DFT results

Compound & Space group & System & Method & Remark & Result \\
\hline
MgRhCuSn(110) & F$\bar{4}$3m & 4.4 Å thick & BEEF-vdW & doubtful & density of electronic states g(E) within roughly 0.2 eV on either side of the Fermi level 0.611 states/eV per atom \\
NiAu$_4$(110) & I4/m & 8.9 Å thick & r²SCAN & - & density of electronic states g(E) within roughly 0.2 eV on either side of the Fermi level 0.540 states/eV per atom \\
Ni$_5$SnAs$_2$(001) & Immm & 11.1 Å thick & GGA-PBEsol & - & density of electronic states g(E) within roughly 0.2 eV on either side of the Fermi level 0.647 states/eV per atom \\
YNb$_2$Ru$_3$(110) & P4/mmm & 6.7 Å thick & r²SCAN & - & density of electronic states g(E) within roughly 0.2 eV on either side of the Fermi level 0.843 states/eV per atom \\
Sc$_5$GeS$_4$ & - & slab model of the (110) surface, thickness ≈ 12 Å, indexed as {210} in the underlying cubic cell, Y substituted for the outermost Sc & HSE & - & density of electronic states g(E) within roughly 0.2 eV on either side of the Fermi level 0.381 states/eV per atom \\
Hf$_4$RhPd(100) & Cmmm & 6.9 Å thick & GGA-PBEsol & - & density of electronic states g(E) within roughly 0.2 eV on either side of the Fermi level 1.088 states/eV per atom \\
USn$_3$(111) & Pm$\bar{3}$m & 5.2 Å thick & r²SCAN & not the ground state; doubtful & density of electronic states g(E) within roughly 0.2 eV on either side of the Fermi level 0.564 states/eV per atom; maximum local spin moment 2.662 Bohr magnetons \\
La3Al2Sn2 & Immm & (010) surface, 9.1 Å film & HSE & - & density of electronic states g(E) within roughly 0.2 eV on either side of the Fermi level 0.666 states/eV per atom \\
Ti$_2$WRh(110) & P4/mmm & 8.7 Å thick & GGA-PBEsol & - & density of electronic states g(E) within roughly 0.2 eV on either side of the Fermi level 1.098 states/eV per atom \\
Y$_3$NiSn$_5$(10$\bar{1}$0) & P$\bar{6}$2m & 6.6 Å thick & SG4 & - & density of electronic states g(E) within roughly 0.2 eV on either side of the Fermi level 0.529 states/eV per atom \\
Nb2V2C3 & C2/m & (110) surface, 8.7 Å film & r²SCAN & - & density of electronic states g(E) within roughly 0.2 eV on either side of the Fermi level 0.552 states/eV per atom \\
Pd$_2$NiAu$_3$Sn$_6$(110) & C2/m & 12.1 Å thick & SOGGA & - & density of electronic states g(E) within roughly 0.2 eV on either side of the Fermi level 0.520 states/eV per atom \\
Zr$_3$IrGa$_5$(10$\bar{1}$0) & P$\bar{6}$2m & 5.7 Å thick & r²SCAN & - & density of electronic states g(E) within roughly 0.2 eV on either side of the Fermi level 0.565 states/eV per atom \\
BaMg$_2$AuAg & I4mm & - & mBEEF & - & density of electronic states g(E) within roughly 0.2 eV on either side of the Fermi level 0.472 states/eV per atom \\
MgLaAgIn(110) & F$\bar{4}$3m & 5.1 Å thick & HSE & - & density of electronic states g(E) within roughly 0.2 eV on either side of the Fermi level 0.863 states/eV per atom \\
Ti2Ag & I4/mmm & - & r²SCAN & - & density of electronic states g(E) within roughly 0.2 eV on either side of the Fermi level 0.613 states/eV per atom; Fermi-surface average of v$_F$ 3.660 10⁵ m/s \\